{"compound": "alpha-strontium metasilicate", "system": "Ag at an interstitial site", "method": "the study of a defect (r2SCAN, against HSE06's band edges)", "defect's formation energy in mid-gap, under the growth that favours it [eV]": 1.76, "interstitial's formation energy in mid-gap, from its element [eV]": 1.76}
{"compound": "CuAu-I ordered InGaAs2", "space_group": "P-4m2", "measured": "Ga0.5In0.5As (alloy, F-43m): band gap = 0.72 eV (polycrystal, 300 K, direct, n = 5e16 to 2.5e18 cm-3, photoconductivity)", "method": "HSE06 with spin-orbit coupling", "calculated band gap [eV]": 0.58}
{"compound": "Cu2BeSnS4", "space_group": "I-42m", "method": "an optimally tuned hybrid (PBE-based, with a spin-orbit correction)", "calculated excess of the least direct gap over the band gap, by the optimally tuned hybrid [eV]": 0.00}
{"compound": "gallium(III) telluride", "space_group": "No. 9", "measured": "Ga2Te3 (F-43m): formation enthalpy = -193 kJ/mol (298 K, calorimetry)", "method": "r2SCAN+rVV10", "energy of formation [eV/atom]": -0.37}
{"compound": "Cu16RuMo7O32", "space_group": "No. 1", "method": "r²SCAN", "largest atomic moment [μB]": 0.66, "magnetisation [T]": 0.00, "lead of parallel spins over the best other order [meV per magnetic atom]": -1}
{"compound": "Ba2GaSe4", "space_group": "P21/c", "method": "r2SCAN+rVV10", "energy of formation [eV/atom]": -1.69}
{"compound": "BiIr2O6", "space_group": "P-31m", "system": "neutral O vacancy", "method": "r²SCAN", "change of the net moment by a vacancy [μB]": 0.00}
{"compound": "ordered IrSn0.0625Si0.9375", "space_group": "No. 8", "method": "r²SCAN", "net moment [μB/atom]": 0.00}
{"compound": "Th5BSb4", "space_group": "No. 87", "method": "r2SCAN+rVV10", "density [g/cm³]": 9.15, "energy above competing phases [meV/atom]": 95, "cohesive energy [eV/atom]": 5.79, "states at Fermi level [per eV per atom]": 0.59}
{"compound": "Sr5Nb3O12F", "space_group": "No. 176", "method": "r2SCAN+rVV10", "density [g/cm³]": 4.48, "energy above competing phases [meV/atom]": 70, "cohesive energy [eV/atom]": 6.36}
{"compound": "cubic niobium nitride (1 1 0)", "method": "r²SCAN", "remark": "perhaps lowered by a distortion", "surface energy [J/m2]": 1.83}
{"compound": "SrZrGe2O7", "space_group": "No. 5", "method": "HSE", "calculated band gap [eV]": 5.81}
{"compound": "Cs4MgCl6", "space_group": "No. 167", "method": "r²SCAN", "energy of formation [eV/atom]": -2.26}
{"compound": "Lu17Al6ZrO36", "space_group": "No. 1", "method": "r²SCAN", "remark": "the magnetic order is undecided", "largest atomic moment [μB]": 0.27, "magnetisation [T]": 0.02}
{"compound": "ScRhSb", "space_group": "Pnma", "system": "(101) surface", "method": "r²SCAN", "surface energy [J/m2]": 0.99}
{"compound": "ScSb3Te6", "space_group": "No. 166", "system": "Si replacing Sb", "method": "the study of a defect in HSE06 (with r2SCAN+rVV10's lattice and size correction)", "defect's donor level by HSE06, below the conduction-band bottom [eV]": 0.80, "defect's acceptor level by HSE06, above the valence-band top [eV]": 0.29, "defect's deepest level by HSE06, from the nearer band edge [eV]": 0.29}
{"compound": "V9Fe3Ga4", "space_group": "No. 6", "system": "dilute Pt solute", "method": "r²SCAN", "heat of solution of Pt [eV]": -1.50, "heat of solution of Pt at saturation [eV]": 0.31, "change of volume by one atom of Pt [Å³]": 3.5}
{"compound": "PdAlO2 (01-12)", "space_group": "No. 166", "method": "r²SCAN", "surface energy [J/m2]": 1.31}
{"compound": "Ag3SeF2", "space_group": "No. 71", "method": "r2SCAN+rVV10", "bulk modulus [GPa]": 78}
{"compound": "SrPdIn6", "space_group": "P4/mmm", "method": "r²SCAN", "density [g/cm³]": 7.06, "energy above competing phases [meV/atom]": 5, "cohesive energy [eV/atom]": 2.97, "states at Fermi level [per eV per atom]": 0.31}
{"compound": "Sr2Rh3Zn", "space_group": "No. 166", "method": "r²SCAN", "net moment [μB/atom]": 0.00}
{"compound": "FeSi-type osmium monosilicide", "measured": "formation enthalpy = -65.2 kJ/mol, or -0.338 eV/atom (298 K)", "method": "r²SCAN", "energy of formation [eV/atom]": -0.37}
{"compound": "LaPtGaH2", "space_group": "P63/mmc", "method": "r²SCAN", "net moment [μB/atom]": 0.00}
{"compound": "YMgGa", "space_group": "No. 189", "method": "r2SCAN, Reuss's bound at 300 K", "Reuss bulk modulus at 300 K by r2SCAN [GPa]": 61.4}